Calculated properties

heavily doped InGaZnO4 (R3m) in which 1.4×10²¹ lutetium atoms per cm³ replace 11.1% of the zinc atoms (crystal with separate Ga and Zn layers, neutral dopants in a periodic supercell, undoped r2SCAN lattice parameters, without SOC) was studied in TASK on r2SCAN geometries (remark: the same calculation in HSE06 missed its lab check), where its rigid-band blue shift of the absorption edge of the undoped host at the same electron density equals 1.265 eV, its electron optical mass (pristine host, rigid-band model, same carrier concentration) equals 0.476 m_0 and its unscreened Drude plasma frequency of the pure host with equivalent rigid-band electron doping equals 1.99 eV.
Within LAK on r2SCAN geometries, InN (space group P6_3mc) doped with 8.9×10²⁰ cm⁻³ of S replacing 2.78% of the N atoms (periodic neutral impurities, r2SCAN lattice of the undoped host, spin-orbit coupling neglected) (remark: the same calculation in HSE06 missed its lab check) is found to have a rigid-band blue shift of the absorption edge of the undoped host at the same electron density of 1.673 eV, an electron optical mass (pristine host, rigid-band model, same carrier concentration) of 0.413 m_0 and an unscreened Drude plasma frequency of the pure host with equivalent rigid-band electron doping of 1.72 eV.
GaN (space group P6_3mc) doped with 6.1×10²⁰ cm⁻³ of Zr replacing 1.39% of the Ga atoms (periodic neutral impurities, r2SCAN lattice of the undoped host, spin-orbit coupling neglected) was studied in DFT (r2SCAN) (remark: the same calculation in HSE06 missed its lab check), where its rigid-band blue shift of the absorption edge of the undoped host at the same electron density equals 1.088 eV, its electron optical mass (pristine host, rigid-band model, same carrier concentration) equals 0.370 m_0 and its unscreened Drude plasma frequency of the pure host with equivalent rigid-band electron doping equals 1.51 eV.
Within TASK on r2SCAN geometries, heavily doped ZnSe (F-43m) with 3.12% substitution of Zn by Li ([Li] = 6.9×10²⁰ cm⁻³) (periodic neutral impurities, r2SCAN lattice of the undoped host, spin-orbit coupling neglected) (remark: the same calculation in HSE06 missed its lab check) is found to have a shift of the absorption onset to higher energy on adding as many holes to the rigid bands of the undoped host of 0.273 eV, an optical effective mass m*_opt (undoped host, rigid bands, same hole concentration) of 0.694 m_0 and a bare plasma frequency ω_p of the pristine host under rigid-band p-type doping to the same carrier density of 1.17 eV.
heavily doped InSb (F-43m) with 3.12% substitution of In by Hg ([Hg] = 4.5×10²⁰ cm⁻³) (periodically repeated neutral impurity, at the pure host's r2SCAN+rVV10 lattice constants, SOC not included) was studied in TASK on r2SCAN geometries (remark: the same calculation in HSE06 missed its lab check), where its shift of the absorption onset to higher energy on adding as many holes to the rigid bands of the undoped host equals 0.407 eV, its optical effective mass m*_opt (undoped host, rigid bands, same hole concentration) equals 0.362 m_0 and its bare plasma frequency ω_p of the pristine host under rigid-band p-type doping to the same carrier density equals 1.31 eV.